Calculated properties

GGA-PBEsol run on Sc6GaN7 (Immm, no. 71), zirconium at the scandium position (ZrSc) (site 2 of 3), 8.33% Zr finished: length of lattice vector a = 3.146 angstrom, lattice constant b = 4.467 angstrom, lattice constant c = 21.93 angstrom, mean dopant-site bond length (CN = 6) = 2.221 angstrom, volume change per atom = 0.350 %
rVV10 run on PbAs2Se2Te2 (R-3m, no. 166) finished: length of lattice vector a = 4.151 angstrom, lattice constant c = 40.16 angstrom, density = 6.402 g/cm3, average nearest-neighbour interatomic distance = 2.918 angstrom, mean layer spacing = 13.39 angstrom
r²SCAN run on Pt3Al (P4/mbm), Zn substituting for Pt (site 1 of 3), 8.33% Zn finished: length of lattice vector a = 5.448 angstrom, lattice constant c = 7.912 angstrom, volume change per atom = -0.616 %
r²SCAN run on GaAl4AsSb4 (P1, no. 1), lead at the aluminum position (PbAl) (site 1 of 4), 1 in 12 finished: length of lattice vector a = 4.361 angstrom, lattice constant b = 6.102 angstrom, lattice constant c = 11.41 angstrom, mean dopant-site bond length (CN = 4) = 2.897 angstrom, volume change per atom = 2.524 %
GGA-PBEsol run on MoSiC2 (R3m, no. 160), indium at the silicon position (InSi), 1 in 7 finished: length of lattice vector a = 3.146 angstrom, lattice constant c = 16.55 angstrom, mean dopant-site bond length (CN = 4) = 2.200 angstrom, volume change per atom = 2.963 %
GGA-PBE run on MgZnGe2O6 (Pmc21) finished: length of lattice vector a = 7.397 angstrom, lattice constant b = 5.055 angstrom, lattice constant c = 5.155 angstrom
r²SCAN run on Y4Sb2S3 (P-6m2), Ge substituting for Sb (site 1 of 2), 25% Ge finished: length of lattice vector a = 8.485 angstrom, lattice constant c = 3.948 angstrom, mean dopant-site bond length (CN = 6) = 2.996 angstrom, volume change per atom = -1.016 %
r²SCAN run on TaMoN (P4/nmm, no. 129), oxygen at the nitrogen position (ON), 1 in 8 finished: length of lattice vector a = 3.086 angstrom, lattice constant c = 7.829 angstrom, mean dopant-site bond length (CN = 6) = 2.273 angstrom, volume change per atom = 0.301 %
PBE+D3(BJ) run on WMoSe4 (P-6m2, no. 187), niobium at the molybdenum position (NbMo), 1 in 4 finished: length of lattice vector a = 3.299 angstrom, lattice constant c = 12.62 angstrom, mean dopant-site bond length (CN = 6) = 2.557 angstrom, volume change per atom = 0.300 %
GGA-PBE run on stishovite (SiO2) (P42/mnm), Sb substituting for Si, 1 in 8 finished: length of lattice vector a = 4.356 angstrom, lattice constant c = 2.777 angstrom, mean dopant-site bond length (CN = 6) = 2.052 angstrom, volume change per atom = 9.102 %
GGA-PBE run on YTaO4 (P21, no. 4) finished: length of lattice vector a = 5.198 angstrom, lattice constant b = 5.223 angstrom, lattice constant c = 5.426 angstrom
GGA-PBEsol run on Be4TeO7 (F-43m, no. 216), chlorine at the oxygen position (ClO) (4-fold site), 1 in 28 finished: length of lattice vector a = 7.706 angstrom, mean dopant-site bond length (CN = 4) = 1.972 angstrom, volume change per atom = 4.060 %